Relaxed structures from a DFT study of an ordered monolayer of the carboxylic acid C9H18O2 (R-COOH → RCOO* + ½ H2, R = octyl) on bare Pt(111)

They can include metastable forms, forms that only their symmetry keeps from distorting, and reference structures, such as a clean host or a free molecule. Many lattices were held, and may come from another functional. Learned potentials proposed many of the starting structures, and made any amorphous part.

A slab (9 C, 17 H, 2 O and 12 Pt atoms), relaxed in rev-vdW-DF2 with the first 6 atoms held:
40
Lattice="-4.1634 2.4037 0 0 -4.8075 0 0 0 36" pbc="T T F"
Pt 0 -3.205 1
Pt -1.388 -0.801 1
Pt -2.776 1.603 1
Pt -2.776 -1.603 3.266
Pt 0 -1.603 3.266
Pt -1.388 0.801 3.266
Pt -0.018 -4.796 5.517
Pt -1.38 -2.387 5.565
Pt -2.79 -0.018 5.566
Pt -2.815 1.62 7.775
Pt -0.041 -3.195 7.891
Pt -1.424 -0.777 7.873
O -0.114 -3.443 10.003
O -1.251 -0.627 9.967
C -0.607 0.314 10.538
C -0.341 0.135 12.019
H -3.499 -2.732 12.073
H -1.483 -1.676 12.173
H -0.247 -3.677 12.482
C -1.351 -0.744 12.748
H -2.339 -0.246 12.753
H -4.086 0.844 14.148
C -0.914 -1.065 14.176
H -2.062 -2.887 14.349
H -0.763 -0.126 14.745
C -1.893 -1.96 14.93
H -2.878 -1.459 14.993
H -0.428 -2.825 16.265
C -1.413 -2.322 16.335
H -2.563 0.662 16.534
H -1.235 -1.394 16.911
C -2.378 -3.217 17.109
H -3.361 -2.713 17.189
H -0.902 -4.096 18.418
C -1.875 -3.577 18.507
H -3.059 -0.581 18.768
H -1.669 -2.647 19.068
C -2.848 0.361 19.299
H -3.81 0.879 19.447
H -2.448 0.106 20.294

A slab (9 C, 17 H, 2 O and 12 Pt atoms), relaxed in rev-vdW-DF2 with the first 6 atoms held:
40
Lattice="-4.1634 2.4037 0 0 -4.8075 0 0 0 36" pbc="T T F"
Pt 0 -3.205 1
Pt -1.388 -0.801 1
Pt -2.776 1.603 1
Pt -2.776 -1.603 3.266
Pt 0 -1.603 3.266
Pt -1.388 0.801 3.266
Pt -2.764 0.004 5.522
Pt -4.127 -2.389 5.559
Pt -1.379 -2.429 5.567
Pt -1.327 -0.802 7.778
Pt -2.7 -3.217 7.894
Pt -4.087 -0.806 7.872
O -4.041 -0.59 9.961
O -2.901 1.401 10.011
C -3.524 0.425 10.543
C -3.698 0.441 12.049
H -0.485 -0.024 12.067
H -0.396 -2.611 12.269
H -2.812 -0.051 12.494
H -2.966 -2.4 12.588
C -3.901 1.825 12.663
C -0.192 -0.705 14.118
H -1.116 -1.316 14.15
H -1.2 -3.605 14.253
H -3.602 1.124 14.691
C -0.463 -4.192 14.832
H -3.703 -1.177 14.857
H -1.917 -0.186 16.213
C -0.987 0.414 16.254
H -1.991 -2.488 16.427
H -0.264 -0.194 16.83
C -1.27 -3.096 17.007
H -0.345 -2.491 17.064
H -2.752 0.895 18.349
C -1.817 -3.326 18.416
H -2.798 -1.392 18.649
H -1.107 -3.953 18.983
C -2.076 -2.032 19.182
H -1.146 -1.453 19.301
H -2.478 -2.227 20.189

A slab (9 C, 17 H, 2 O and 12 Pt atoms), relaxed in rev-vdW-DF2 with the first 6 atoms held:
40
Lattice="-4.1634 2.4037 0 0 -4.8075 0 0 0 36" pbc="T T F"
Pt 0 -3.205 1
Pt -1.388 -0.801 1
Pt -2.776 1.603 1
Pt -2.776 -1.603 3.266
Pt 0 -1.603 3.266
Pt -1.388 0.801 3.266
Pt -1.363 -2.416 5.527
Pt -2.725 0.005 5.561
Pt -4.141 2.362 5.56
Pt -4.048 -0.862 7.772
Pt -2.634 -3.283 7.885
Pt -1.241 -0.876 7.887
O -2.75 -2.937 9.976
O -1.553 -0.985 9.989
C -2.397 -1.813 10.476
H -3.506 -0.363 11.483
C -3.118 -1.369 11.734
H -3.975 -2.045 11.873
H -1.331 -0.753 12.793
H -1.337 -3.25 12.961
C -2.27 -1.293 13.006
C -1.964 -2.647 13.641
H -2.817 -0.676 13.741
H -2.911 1.598 13.759
H -0.356 -1.914 14.893
C -1.29 -2.497 15.006
H -0.304 -4.425 15.083
C -0.983 -3.815 15.709
H -1.943 -1.888 15.659
H -1.917 0.407 15.799
H -3.602 -0.644 17.027
C -0.374 -3.636 17.101
H -3.547 1.659 17.192
H -1.06 -3.034 17.727
C -0.086 -0.151 17.806
H -1.019 -0.742 17.851
C -3.688 -2.383 19.216
H -2.744 -1.813 19.205
H -3.485 1.451 19.692
H -0.233 -4.24 19.86

A slab (18 C, 34 H, 4 O and 28 Pt atoms), relaxed in rev-vdW-DF2 with the first 14 atoms held:
84
Lattice="-9.7146 -2.4037 0 0 -4.8075 0 0 0 36" pbc="T T F"
Pt -6.939 -5.609 1
Pt -4.163 -5.609 1
Pt -8.327 -3.205 1
Pt -5.551 -3.205 1
Pt -2.776 -3.205 1
Pt 0 -3.205 1
Pt -1.388 -0.801 1
Pt -8.327 -6.41 3.266
Pt -6.939 -4.006 3.266
Pt -4.163 -4.006 3.266
Pt -1.388 -4.006 3.266
Pt -5.551 -1.603 3.266
Pt -2.776 -1.603 3.266
Pt 0 -1.603 3.266
Pt -8.345 -4.79 5.539
Pt -5.568 -4.794 5.516
Pt -2.775 -4.786 5.512
Pt -4.174 -2.401 5.522
Pt -9.695 -7.181 5.582
Pt -6.941 -2.423 5.612
Pt -1.4 -2.404 5.566
Pt -6.942 -5.556 7.808
Pt -4.184 -5.579 7.754
Pt -1.429 -0.737 7.796
Pt -8.351 -3.165 7.931
Pt -0.013 -3.151 7.892
Pt -5.583 -3.148 7.9
Pt -2.794 -3.144 7.863
O -9.665 -5.348 9.982
O -5.292 -3.481 9.994
O -8.514 -3.367 10.038
O -3.004 -3.356 9.965
C -4.129 -3.701 10.471
C -9.118 -4.358 10.573
H -5.888 -5.591 11.507
H -3.355 -5.358 11.481
C -4.028 -4.516 11.743
C -9.168 -4.386 12.091
H -0.789 -3.672 12.133
C -5.344 -5.045 12.3
H -8.243 -4.902 12.412
H -1.589 -2.13 12.428
H -3.477 -3.925 12.494
H -9.093 -3.347 12.457
H -5.989 -4.198 12.597
C -0.675 -2.709 12.661
H -4.481 -2.02 13.161
H -6.992 -2.195 13.431
C -5.09 -5.964 13.495
H -1.837 -4.701 14.126
H -4.472 -5.434 14.245
C -0.57 -2.953 14.168
C -6.359 -1.669 14.173
H -9.339 -5.893 14.38
H -6.954 -5.614 14.531
H -2.683 -3.213 14.583
C -1.737 -3.772 14.723
H -0.502 -1.988 14.71
H -5.494 -3.477 14.986
H -7.985 -3.587 15.401
C -6.058 -2.597 15.35
C -7.302 -3.068 16.103
H -5.383 -2.077 16.056
H -2.815 -1.117 16.087
C -1.586 -4.147 16.198
H -0.628 -4.685 16.34
H -7.86 -2.187 16.475
H -3.69 -4.475 16.6
C -2.731 -5.017 16.719
H -1.515 -3.228 16.81
H -6.433 -4.877 16.902
C -6.981 -3.993 17.277
H -8.933 -4.965 17.374
C -8.226 -4.443 18.041
H -6.289 -3.475 17.967
H -3.826 -2.409 18.069
C -2.566 -5.439 18.179
H -1.614 -1.183 18.291
H -8.757 -3.579 18.474
H -4.679 -5.758 18.626
C -3.722 -1.497 18.681
H -2.473 -4.537 18.812
H -7.975 -5.13 18.865
H -3.574 -1.811 19.726

A slab (18 C, 34 H, 4 O and 28 Pt atoms), relaxed in rev-vdW-DF2 with the first 14 atoms held:
84
Lattice="-5.5512 -4.8075 0 1.3878 -7.2112 0 0 0 36" pbc="T T F"
Pt -4.163 -10.416 1
Pt -2.776 -8.012 1
Pt 0 -8.012 1
Pt -4.163 -5.609 1
Pt -1.388 -5.609 1
Pt -2.776 -3.205 1
Pt 0 -3.205 1
Pt -4.163 -8.814 3.266
Pt -1.388 -8.814 3.266
Pt -2.776 -6.41 3.266
Pt 0 -6.41 3.266
Pt -4.163 -4.006 3.266
Pt -1.388 -4.006 3.266
Pt 0 -1.603 3.266
Pt -5.545 -4.803 5.527
Pt -2.775 -4.78 5.537
Pt 0.011 -4.781 5.505
Pt -2.758 -9.588 5.556
Pt -4.154 -7.17 5.58
Pt -1.405 -7.213 5.561
Pt -1.373 -2.402 5.602
Pt -4.174 -10.39 7.775
Pt -1.351 -5.565 7.788
Pt -2.759 -7.95 7.916
Pt 0.008 -7.926 7.857
Pt -4.149 -5.528 7.9
Pt -2.764 -3.137 7.881
Pt -0.005 -3.14 7.87
O 0.173 -3.367 9.933
O -3.085 -8.215 10.014
O -3.914 -5.296 10.041
O -2.755 -3.323 9.963
C -4.251 -8.371 10.504
C -3.258 -4.333 10.561
H -4.35 -11.028 11.394
H -0.403 -5.502 11.45
C -4.364 -8.902 11.914
C 0.577 -5.508 11.961
C -3.037 -4.347 12.067
H -1.969 -4.119 12.234
H -2.845 -6.471 12.32
H -3.367 -8.888 12.381
H -4.495 -5.877 12.435
H -3.589 -3.486 12.484
H 0.536 -3.407 12.481
C -3.457 -5.65 12.733
H -0.908 -0.893 13.084
H -1.146 -7.432 13.169
C 0.429 -5.958 13.416
C -0.14 -7.363 13.623
H -4.134 -10.705 13.914
H -0.208 -5.227 13.953
C -3.358 -5.638 14.26
H -3.231 -7.782 14.441
H -4.874 -7.15 14.486
H -2.316 -5.444 14.574
H -3.956 -4.801 14.667
C -3.847 -6.96 14.852
H -1.465 -2.669 14.936
H -1.731 -9.265 14.984
C -0.209 -7.72 15.11
C -2.113 -1.913 15.425
H 0.798 -7.602 15.554
H -0.846 -6.978 15.629
H -3.697 -9.229 16.385
C -3.852 -7.074 16.376
H 0.199 -3.821 16.396
C -4.348 -8.45 16.826
H -2.836 -6.893 16.776
H -4.492 -6.284 16.814
H -2.006 -4.359 16.847
H -3.677 -3.764 16.89
C -2.171 -2.184 16.93
C -2.662 -3.587 17.282
H -1.438 -8.643 17.406
H -1.168 -2.022 17.364
H -4.244 -10.824 18.331
C -4.41 -8.646 18.341
H -0.367 -5.418 18.342
H -2.692 -3.746 18.372
C 0.646 -5.232 18.735
H -3.408 -8.471 18.774
H 0.481 -3.07 18.783
H 0.609 -5.356 19.828

A slab (18 C, 34 H, 4 O and 28 Pt atoms), relaxed in rev-vdW-DF2 with the first 14 atoms held:
84
Lattice="-9.7146 -2.4037 0 0 -4.8075 0 0 0 36" pbc="T T F"
Pt -6.939 -5.609 1
Pt -4.163 -5.609 1
Pt -8.327 -3.205 1
Pt -5.551 -3.205 1
Pt -2.776 -3.205 1
Pt 0 -3.205 1
Pt -1.388 -0.801 1
Pt -8.327 -6.41 3.266
Pt -6.939 -4.006 3.266
Pt -4.163 -4.006 3.266
Pt -1.388 -4.006 3.266
Pt -5.551 -1.603 3.266
Pt -2.776 -1.603 3.266
Pt 0 -1.603 3.266
Pt -8.329 -4.794 5.525
Pt -2.796 -4.814 5.533
Pt -4.182 -2.384 5.529
Pt -1.381 -2.402 5.516
Pt -9.701 -7.187 5.571
Pt -5.54 -4.783 5.584
Pt -6.95 -2.421 5.583
Pt -6.959 -5.586 7.794
Pt -2.778 -3.192 7.784
Pt -1.429 -0.782 7.798
Pt -4.167 -5.594 7.899
Pt -8.35 -3.197 7.911
Pt -5.562 -3.172 7.902
Pt -0.031 -3.19 7.85
O -9.682 -5.414 9.935
O -4.194 -5.831 10.019
O -8.485 -3.461 10.032
O -5.404 -2.972 10.001
C -9.068 -4.474 10.543
C -4.759 -2.029 10.57
H -0.564 -3.956 12.002
C -9.002 -4.627 12.051
C -4.605 -2.138 12.078
H -5.89 -3.851 12.244
H -3.648 -2.675 12.237
H -8.033 -5.124 12.253
H -8.938 -3.624 12.506
H -1.375 -2.487 12.549
H -4.467 -1.122 12.486
C -0.431 -3.058 12.63
H -6.686 -2.331 12.642
C -5.74 -2.892 12.769
H -1.432 -0.44 13.937
H -8.942 -6.419 14.147
C -0.195 -3.478 14.078
H -6.733 -4.899 14.346
C -5.473 -3.148 14.253
H -4.514 -3.693 14.358
C -1.308 -4.378 14.614
H -2.27 -3.83 14.579
H -0.09 -2.588 14.728
H -7.54 -3.41 14.848
H -5.338 -2.188 14.791
C -6.582 -3.963 14.919
H -2.287 -1.844 15.884
C -1.06 -4.873 16.038
H -0.092 -0.604 16.073
H -7.558 -6.082 16.399
H -5.345 -4.864 16.444
C -6.306 -4.317 16.38
H -3.132 -5.242 16.532
C -2.167 -0.977 16.564
H -0.944 -4.005 16.715
C -7.408 -5.17 17.01
H -8.369 -4.62 16.967
H -6.168 -3.39 16.97
H -3.194 -3.246 17.832
H -0.956 -2.025 18.013
C -1.919 -1.48 17.987
H -6.164 -6.13 18.489
C -7.121 -5.577 18.455
H -8.397 -2.54 18.466
C -3.039 -2.383 18.501
H -3.993 -1.831 18.553
H -1.794 -0.615 18.664
C -8.229 -6.436 19.064
H -9.184 -5.886 19.103
H -6.97 -4.669 19.069
H -2.823 -2.771 19.509
H -7.983 -6.749 20.091

A slab (9 C, 17 H, 2 O and 16 Pt atoms), relaxed in rev-vdW-DF2 with the first 8 atoms held:
44
Lattice="-5.5512 0 0 0 -4.8075 0 0 0 36" pbc="T T F"
Pt -2.776 -3.205 1
Pt 0 -3.205 1
Pt -4.163 -0.801 1
Pt -1.388 -0.801 1
Pt -4.163 -4.006 3.266
Pt -1.388 -4.006 3.266
Pt -2.776 -1.603 3.266
Pt 0 -1.603 3.266
Pt -4.173 -2.426 5.525
Pt -2.783 -0.008 5.54
Pt -0.015 -0.009 5.536
Pt -1.392 -2.44 5.605
Pt -4.198 -0.817 7.781
Pt -1.42 -0.789 7.833
Pt -2.813 -3.196 7.891
Pt -0.041 -3.197 7.919
O -5.317 -3.422 10.028
O -3.029 -3.297 9.983
C -4.155 -3.513 10.549
H -2.925 -0.932 11.52
H -1.952 -4.35 11.985
C -4.078 -3.966 11.995
H -5.032 -4.462 12.238
C -2.88 -0.086 12.233
H -4.009 -3.069 12.64
H -1.654 -2.379 13.199
H -0.693 -0.984 13.689
C -2.823 -0.613 13.665
C -1.627 -1.534 13.914
H -3.76 -1.155 13.901
H -2.785 -4.572 14.375
H -0.404 -3.843 14.912
C -1.566 -2.068 15.346
H -4.987 -2.442 15.377
C -0.372 -2.985 15.61
H -2.503 -2.613 15.571
H -1.538 -1.217 16.053
H -4.633 -0.447 16.606
C -0.306 -3.502 17.048
H -3.707 -3.844 17.161
C -4.647 -4.4 17.303
H -1.237 -4.053 17.279
H -0.284 -2.643 17.743
H -4.645 -4.802 18.328

A slab (9 C, 17 H, 2 O and 16 Pt atoms), relaxed in rev-vdW-DF2 with the first 8 atoms held:
44
Lattice="2.7756 4.8075 0 -2.7756 4.8075 0 0 0 36" pbc="T T F"
Pt 0 1.603 1
Pt -1.388 4.006 1
Pt 1.388 4.006 1
Pt 0 6.41 1
Pt 0 3.205 3.266
Pt -1.388 5.609 3.266
Pt 1.388 5.609 3.266
Pt 0 8.012 3.266
Pt 0.002 0.052 5.543
Pt -1.39 2.462 5.532
Pt 1.393 2.462 5.53
Pt 0 4.836 5.608
Pt 0.005 1.78 7.812
Pt 0.003 6.585 7.81
Pt -1.374 4.195 7.926
Pt 1.384 4.199 7.908
O -1.635 3.94 10.03
O 1.627 3.972 9.999
C -0.016 8.523 10.53
H 0.793 2.131 11.523
H 0.576 6.9 11.713
C -0.039 7.808 11.867
C 1.338 2.618 12.352
H 0.761 3.53 12.594
H 0.508 8.416 12.609
H -0.839 5.57 13.28
H 2.182 5.665 13.256
C -1.39 6.49 13.559
C -0.002 1.307 14.078
H -0.547 2.228 14.368
H -0.806 6.954 14.378
H -2.204 4.228 14.974
H 0.824 4.335 14.987
C 0.034 0.345 15.267
C 1.425 4.786 15.801
H -2.141 5.601 16.081
H 0.889 5.711 16.093
H -0.539 3.004 16.729
H -0.773 7.715 16.703
C 1.465 3.83 16.994
C 0.073 3.474 17.517
H 2.063 4.285 17.804
H -0.465 4.376 17.855
H 0.121 2.775 18.366

A slab (9 C, 17 H, 2 O and 16 Pt atoms), relaxed in rev-vdW-DF2 with the first 8 atoms held:
44
Lattice="-5.5512 0 0 0 -4.8075 0 0 0 36" pbc="T T F"
Pt -2.776 -3.205 1
Pt 0 -3.205 1
Pt -4.163 -0.801 1
Pt -1.388 -0.801 1
Pt -4.163 -4.006 3.266
Pt -1.388 -4.006 3.266
Pt -2.776 -1.603 3.266
Pt 0 -1.603 3.266
Pt -4.145 -2.436 5.541
Pt -5.542 -0.044 5.519
Pt -1.379 -2.429 5.551
Pt -2.766 -0.06 5.59
Pt -5.519 -3.301 7.78
Pt -2.742 -3.299 7.834
Pt -4.13 -0.899 7.893
Pt -1.35 -0.905 7.911
O -4.369 -0.796 9.991
O -1.11 -0.725 10.022
C -5.501 -0.574 10.539
H -3.78 -3.54 11.537
H -0.714 -4.072 12.01
C -5.464 -0.022 11.953
C -4.107 -4.232 12.335
H -3.347 -0.225 12.367
H -0.207 -0.829 12.651
H -2.389 -2.31 13.262
H -4.888 -2.661 13.603
C -4.155 -3.489 13.669
C -2.795 -2.928 14.088
H -2.083 -3.765 14.224
H -4.534 -4.161 14.464
H -1.039 -0.965 15.013
H -3.539 -1.241 15.219
C -2.851 -2.095 15.368
C -1.487 -1.577 15.822
H -0.8 -2.432 15.971
H -3.298 -2.702 16.181
H -5.247 -4.438 16.782
H -2.22 -4.692 16.951
C -1.544 -0.746 17.106
C -0.17 -0.253 17.56
H -5.043 -1.099 17.762
H -2.004 -1.353 17.908
H -0.237 -4.455 18.477
